* Si–O bond cleavage in Si(OH)F2-OH by HF with H3O⁺ in aqueous solution, 3 additional explicit water molecules, 1 M preassociated etchant, associative pathway: PBE0-D3(BJ)/SMD//B3LYP-D4 (remark: this method missed its lab check) effective activation Gibbs energy at 25 °C (maximum rise above the lowest preceding minimum, reactants included) 49.9 kJ/mol, log10 of the per-bond transition state theory rate in s⁻¹ at 25 °C with 1 M preformed etchant complex 4.0
* water attack facilitated by H2SO4(aq) on the SiN_x model cluster Si(NH2)3-NHSiH3 with rupture of the Si–N bond, 3 additional explicit water molecules, 1 M preassociated etchant, associative pathway: LC-ωPBE-D3(BJ)/SMD//B3LYP-D4 (remark: this method missed its lab check; probably overstates the barrier, as another protonated group would leave first; another path, with a much lower barrier, may be taken instead; ωB97M-V's Si-N barriers are far below those from measured etch rates) effective activation Gibbs energy at 25 °C (maximum rise above the lowest preceding minimum, reactants included) 40.6 kJ/mol, log10 of the per-bond transition state theory rate in s⁻¹ at 25 °C with 1 M preformed etchant complex 5.7